Computed values

## beta-Ga$_2$O$_3$ in C2/m, monoclinic, (Be$_{\mathrm{Ga}}$ + Vac$_{\mathrm{O}}$) complex, charge 0, spin 1/2, on the Ga site with 4 O at a mean 1.84 Å and the O site with 3 Ga at a mean 1.91 Å, about Cs symmetry, nucleus: Be with 3 O at 1.56 to 1.59 Å, part of the defect, 3.9 Å from the atom with the most spin
DD-PBE0 on HSE06 geometries results
remark: this charge is never the stable one
isotropic part of the beryllium-9 hyperfine coupling tensor: -0.08 MHz
axial component b of the beryllium-9 hyperfine tensor (A∥ = A$_{iso}$ + 2b): -0.31 MHz
⁹Be nuclear quadrupolar coupling constant C$_Q$: 2.10 MHz
net unpaired spin inside the atomic Voronoi polyhedron: 0.036 electrons